Simulation summary

compound	space group	system	functional	calculated minimum direct band gap [eV]	experimental value
C	Ia-3	-	B3LYP	4.321	C (diamond, Fd-3m): smallest direct gap 7.02 eV (single crystal, 295 K, reflectance)
rubidium lithium selenide RbLiSe₂	P6₃/mmc, #194	-	HSE06@PBE	2.023	-
Cd₂Zn₆S₆TeSe	Pm, #6	biaxial ε∥ = +1%, (100) plane	HSE06@PBE	1.504	-
zinc-blende GaN	F-43m	+0.8% uniaxial strain along [001]	DFT-PBEsol	1.469	unstrained GaN (β, F-43m): band gap 3.23 eV (300 K, direct)